Simulation summary

compound, space group, system, method, remark, result
Fe1 Ni1 Pt10, P2/m, -, EAM (force field), not the ground state, volume 15 Å³/atom
As4 Ga4 In3 P3, R3m, -, PET-OMat-S (machine-learned potential), -, bulk modulus 57 GPa
ordered SnCd2Se1.5Te1.5, Cm, -, TASK, -, calculated band gap 1.5 eV
AlB6As7, R3, -, SCAN, doubtful: it includes the strain energy of another functional's geometry, formation energy -0.1 eV/atom
Cu1 Ir1 Ru1 Zn1, F-43m, -, GGA-PBEsol, -, volume 13 Å³/atom
Ir2 Nb1, C2/m, -, MACE-MPA-0 (machine-learned potential), -, lowest optical phonon at the zone centre (negative if imaginary) 81.55 cm⁻¹
Ce1 Fe2 Zn3, P6/mmm, -, PBEsol+SOC, doubtful, net magnetic moment 0.0 μB/atom
Ag2 Cr1 Pt9, P4/mmm, without spin polarization, GGA-PBEsol, -, density of states within about 0.4 eV of the Fermi level 1.154 states/eV per atom; energy relative to the ferromagnetic start 319.0 meV per Cr atom
Pt1 S8 Ti1 Zr2, P2/m, uniaxial strain ε = +1.2% along [010], r²SCANh, -, calculated band gap 1.2 eV
Al1 Bi1 H1 K1, P3m1, -, GGA-PBEsol, without LO-TO splitting, highest zone-center phonon frequency 1543 cm-1
Ca2 Se4 Sn1, Cmmm, -, SevenNet-l3i5 (machine-learned potential), -, volume 29 Å³/atom
ordered Cs0.5K0.5Te0.5Se0.5, P3m1, "+2.4% [11-20] uniaxial strain, lateral dimensions fixed", HSE, -, mean distance to the nearest neighbour 3.099 Å; shortest distance from Te to its first shell of neighbours 2.589 Å; longest distance from Te to its first shell of neighbours 2.589 Å